Calculated properties

| Compound | Space group | Case | Functional | Volume per atom [Å^3/atom] |
|---|---|---|---|---|
| LaBiReO5 | C2/m | no spin | r²SCAN | 14.8 |
| Ni3Li2O6 | C2/m | - | r²SCAN | 9.0 |
| HSi2O3Br | R3 | - | rev-vdW-DF2 | 18.9 |
| Na2Zn2W3O12 | P1 | - | r²SCAN | 15.0 |
| GaSc10O9 | R-3m | - | PBE | 12.0 |
| CdGd2Se4 | Fd-3m | - | r²SCAN | 29.5 |
| Hf3As2S4 | P-3m1 | - | r2SCAN+rVV10 | 22.7 |
| Tc3PaC | Pm-3m | - | r²SCAN | 14.6 |
| BaAl2SiS6 | Cc | - | r2SCAN+rVV10 | 22.5 |
| BeRbP | P6_3/mmc | - | LAK | 22.6 |
| Fe4YLa | F-43m | - | r²SCAN | 17.2 |
| Fe2KTe2 | Cmmm | - | r²SCAN | 26.4 |
| LiLuP2Se6 | P-31c | - | r2SCAN+rVV10 | 24.7 |
| Mn2SnS4 | Cmmm | - | r2SCAN+rVV10 | 19.8 |
| NaF2 | I4/mmm | - | r2SCAN+rVV10 | 13.0 |
| V2B2O5 | P-1 | - | r2SCAN+U | 10.1 |